DFT results

Pt3PdS8 (space group R-3m), sheet, 1 layer by r2SCAN+D3(BJ) → cleavage energy 0.37 J m-2
La1 Rh2 (10$\bar{1}$0) surface (space group P6$_3$/mmc, no. 194), 4.6 Å thick by rev-vdW-DF2 (remark: doubtful: it includes the strain energy of another functional's geometry) → surface energy per unit area 1.57 J m-2
Cd2 Hg1 Se1 Te2 (space group P3m1, no. 156), v$_{Hg}^{0}$ defect (site 1 of 2), pure-element reservoirs, 36-atom supercell by r2SCAN → formation energy 1.76 eV
Ba2SrFe2PbO9 (space group P-3m1) by PBEsol → volume 12.8 Å3/atom
Cs1 Cu1 Se3 U1 (space group Cmcm, no. 63), v$_{Se}^{0}$ defect (4-fold site), pure-element reservoirs, 36-atom supercell by PBEsol → formation energy 3.89 eV
C1 Nb1 Ru1 Zr1 (11$\bar{2}$0) surface (space group P$\bar{6}$m2, no. 187), 7.8 Å thick by EV93 → theoretical bandgap energy 0.00 eV
Al2 In1 P3 (space group P3m1, no. 156), v$_{Al}^{0}$ defect (site 1 of 4), pure-element reservoirs, 48-atom supercell by HSE06 (remark: doubtful: it includes the strain energy of another functional's geometry) → formation energy 5.51 eV
La2AlSi (space group Pmc21), (010) surface, 12.1 Å film by LDA → DOS within ~0.2 eV of E$_F$ 1.126 states/eV per atom
Ti6Pt7Al16 (space group Fm-3m), Pd substituting for Pt (site 1 of 2), 1 in 7 by rev-vdW-DF2 → DOS within ~0.4 eV of E$_F$ 0.358 states/eV per atom
ordered Mo$_{0.75}$W$_{0.25}$Se$_2$ (space group Imm2, no. 44) by GFN1-xTB (tight binding) → theoretical bandgap energy 1.22 eV
Au4 Cu3 Zn1 (space group C2/m, no. 12), Cd$_{Cu}$ defect (next to 8 Au and 4 Zn), 1 of 12 replaced by PBEsol → substitutional energy 0.07 eV
Ga1 Na1 Si1 (11$\bar{2}$0) surface (space group P6$_3$/mmc, no. 194), 6.1 Å thick by r2SCAN → surface energy per unit area 0.97 J m-2
Bi2 Sb2 Te3 (space group R$\bar{3}$m, no. 166), As$_{Bi}$ defect, 1 of 8 replaced by PBEsol → theoretical energy separation between the highest filled and lowest empty states 0.000 eV
Al3 Fe3 Mn2 (space group Immm, no. 71) by HISS → DOS within ~0.4 eV of E$_F$ 0.364 states/eV per atom
As2 Ni4 Sc1 (001) surface (space group P4$_2$/mnm, no. 136), 9.3 Å thick by PET-MAD-S 1.6 (machine-learned potential) → surface energy per unit area 1.73 J m-2
Ag1 In1 Ti1 (001) surface (space group C2/m, no. 12), 9.6 Å thick by HSE06 (remark: doubtful: it includes the strain energy of another functional's geometry) → surface energy per unit area 1.08 J m-2
Nb2 Ru3 Ti1 (space group P$\bar{3}$m1, no. 164) by r2SCAN+D3(BJ) → E$_f$ -0.42 eV atom⁻¹
F1 La1 P1 Rh1 (100) surface (space group P4/nmm, no. 129), 3.9 Å thick by r2SCAN → mean distance to the closest neighbouring atom 2.373 Å, distance between the top and bottom atomic planes of the slab 2.660 Å, shortest interatomic distance 2.252 Å
SiSn (space group P3m1), neutral Sn vacancy (site 3 of 4), 32-atom cell, Sn-rich by r2SCAN+D3(BJ)+SOC (remark: doubtful: it includes the strain energy of another functional's geometry) → formation energy 2.36 eV
CoNiAs (space group P-62m) by AM05 → DOS within ~0.2 eV of E$_F$ 0.833 states/eV per atom
Cr1 N2 Ti1 W2 (110) surface (space group P4mm, no. 99), 4.2 Å thick by PBEsol+DMFT → maximum PM-phase persistent d-shell moment 0.198 μB, maximum equal-time d-shell moment 1.899 μB, quasiparticle mass enhancement factor m*/m$_b$ 1.166
Pb1 S2 Sn1 (010) surface (space group C2/m, no. 12), 8.2 Å thick by HSE06 (remark: doubtful: the cells may differ in a second way, such as a distortion that only some of them made, so their differences needn't come from the stated change) → electron affinity 3.19 eV
Sr6SSe3Te2 (space group C2/m) by r2SCAN → volume 32.6 Å3/atom
In3 Mg1 Sn2, (010) thin film, approximately 14 Å thick, indexed in the unit cell of the ordered structure by PBEsol (remark: doubtful) → DOS within ~0.2 eV of E$_F$ 0.517 states/eV per atom